First-principles data

* ordered In0.625Al0.375As0.5Sb0.5 (R3m): r2SCAN meta-GGA E_form -0.3 eV/atom
* CrRh2Pb (I4/mmm), -1% biaxial strain in the (001) plane: PBEsol+SOC magnetic moment per atom 0.0 μ_B/atom
* body-centered cubic Ar: PBEsol+D3(BJ)-ATM (remark: doubtful) reciprocal of the direction-averaged inverse hole effective mass 3.275 mₑ
* rock-salt ZnTe (Fm-3m): v2-sregTM N(E) within ~0.2 eV of EF 0.495 states/eV per atom, average Fermi velocity 5.950 10⁵ m/s
* Pd3Mn2Ge (P-3m1), 6 GPa: HSE06 hybrid DFT polycrystalline shear wave velocity 2.006 km/s, Debye temperature ΘD from the average sound velocity 276.2 K
* ordered Hg0.6Zn0.4Te (R-3m): PET-OMAD-S (machine-learned potential) volume per atom 25 Å^3/atom
* Al8PtIrFe6 (I4/mmm): vdW-DF-C09 (remark: doubtful: it includes the strain energy of another functional's geometry) E_form -0.5 eV/atom
* In2CoSc3 (P4/mmm), 15 GPa: r2SCAN meta-GGA N(E) within ~0.2 eV of EF 0.392 states/eV per atom, spin polarization near the Fermi level -20.10 %
* Zn2SiAs3 (Cm): MACE-MPA-0 (machine-learned potential) VRH shear modulus G 18.20 GPa, VRH Young's modulus 49.01 GPa, Poisson's ratio (Voigt–Reuss–Hill average) 0.346, longitudinal wave speed cL in a polycrystal 4.071 km/s, polycrystalline shear wave velocity 1.975 km/s, Debye temperature ΘD from the average sound velocity 233.2 K
* TiLa2MgO6 (R-3): HSE06 hybrid DFT computed direct band gap 5.078 eV, reciprocal of the direction-averaged inverse hole effective mass 1.046 mₑ
* ordered K1.5Na0.5AuSb (Pm): r2SCAN meta-GGA CBM effective mass 0.30 mₑ
* Al4GaN4As (I-4m2): r2SCAN meta-GGA reflectivity at 589 nm 7.126 %, refractive index at a wavelength of 589 nm 1.678, k at 589 nm 0.234, refractive index at a wavelength of 193 nm 2.629, k at 193 nm 1.758
* AgLiRb2Br2Cl2 (Pmm2): PET-OMat-S (machine-learned potential) bulk modulus B0 17 GPa
* MnTi2CrZr2 (Cmcm): HISS (remark: doubtful: it relaxed to a cell whose proportions differ from the given one's by over 8%) N(E) within ~0.4 eV of EF 0.609 states/eV per atom
* ordered FeCo2Si1.5Ge0.5 (Pmm2), under uniaxial strain of +2% in the [001] direction: r2SCAN meta-GGA N(E) within ~0.2 eV of EF 0.594 states/eV per atom, spin polarization near the Fermi level -27.10 %, maximum local spin moment 2.573 μ_B
* ordered Sc0.2In0.4Al0.4N (R3m), ordered R3m structure with 20% unlike-atom pairs: GGA-PBEsol volume per atom 13 Å^3/atom
* Zr2NiSi (Pmmn): vdW-DF2 computed energy band gap 0.0 eV
* CuPdHf (I4mm): SevenNet-l3i5 (machine-learned potential) lowest optical-branch frequency at the BZ center (negative for an imaginary mode) 126.4 1/cm
* Zn3Se2Te (I-4m2): WC CBM effective mass 0.07 mₑ
* Ti2LuMg3N3O3 (C2/m): HISS N(E) within ~0.4 eV of EF 0.157 states/eV per atom
* Ba2AgAuTe2F2 (P-4m2): rSCAN (remark: doubtful: it includes the strain energy of another functional's geometry) E_form -2.1 eV/atom
* Al5Cu3NiCo (P4mm): MS-B86bl N(E) within ~0.2 eV of EF 0.197 states/eV per atom, spin polarization near the Fermi level 12.61 %, maximum local spin moment 0.761 μ_B
* orthorhombic CV2: r²SCAN-L N(E) within ~0.4 eV of EF 0.642 states/eV per atom
* GeSi2 (P3m1): GGA-PBEsol E_form 0.0 eV/atom